Simulation summary

When the removal of one surface atom as CF4(g) on 4H-SiC(000-1) with one H per top C atom, after an uptake of 6.1 HF nm⁻² (0.98 nm² supercell) is calculated with HSE06//r2SCAN+rVV10 (remark: not checked against measurements; a rebuilt layer, which a real surface needn't reach; an upper bound; on the hexagonally stacked one of this polytype's two terraces), the lowest-energy removal cost among the sites examined, any ligands taken off the surface is 9.66 eV.
When the removal of one surface atom as H2O(g) on initially bare hexagonal La2O3(0001) after adsorption of 7.5 HF per nm² (1.20 nm² supercell) is calculated with r2SCAN+rVV10 (remark: not checked against measurements; a rebuilt layer, which a real surface needn't reach; an upper bound), the lowest-energy removal cost among the sites examined, any ligands taken off the surface is 2.57 eV.
We ran rev-vdW-DF2//r2SCAN+rVV10 on the removal of one surface atom as SiBr4(g) on bare 2×2-reconstructed Si(111) containing adatoms and rest atoms, following bromine adsorption to 11.7 × 10¹⁴ cm⁻² (1.53 nm² supercell) (remark: not checked against measurements; a rebuilt layer, which a real surface needn't reach; an upper bound; this coverage is unstable against its neighbours, or a lower structure was missed) and found that its lowest-energy removal cost among the sites examined, any ligands taken off the surface is 0.64 eV.
When the removal of one surface atom as GaCl3(g) on GaN(10-10), with one OH on each top Ga and one H on each top N, after adsorbing 4.1 HCl per nm² (0.99 nm² cell) is calculated with RPBE//r2SCAN+rVV10 (remark: not checked against measurements; a rebuilt layer, which a real surface needn't reach; an upper bound), the lowest-energy removal cost among the sites examined, any ligands taken off the surface is 0.84 eV.
We ran r2SCAN+rVV10 on the removal of one surface atom as GeCl4(g) on 6.5 Cl atoms nm⁻² on initially bare Si0.5Ge0.5(100) with p(2×2) buckled dimers (1.23 nm² supercell) (remark: not checked against measurements; an upper bound; one random arrangement of the alloy) and found that its lowest-energy removal cost among the sites examined, any ligands taken off the surface is 7.02 eV.
When the removal of one surface atom as IrF4(g) on Ir(100) surface carrying 20.4 adsorbed fluorine atoms per nm², with no termination before adsorption (1.18 nm² supercell) is calculated with r2SCAN+rVV10 (remark: not checked against measurements; a rebuilt layer, which a real surface needn't reach; an upper bound), the lowest-energy removal cost among the sites examined, any ligands taken off the surface is 1.19 eV.
We ran RPBE//r2SCAN+rVV10 on the removal of one surface atom as AuF4(g) on Au(100) surface carrying 17.8 adsorbed fluorine atoms per nm², with no termination before adsorption (1.34 nm² supercell) (remark: not checked against measurements; a rebuilt layer, which a real surface needn't reach; an upper bound) and found that its lowest-energy removal cost among the sites examined, any ligands taken off the surface is -0.11 eV.
We ran HSE06//r2SCAN+rVV10 on the removal of one surface atom as CH2(g) on H-saturated diamond(100)-(2×1) (one H per dimer atom) bearing 1.0 adsorbed HF per nm² (1.01 nm² supercell) (remark: not checked against measurements; a rebuilt layer, which a real surface needn't reach; an upper bound) and found that its lowest-energy removal cost among the sites examined, any ligands taken off the surface is 6.16 eV.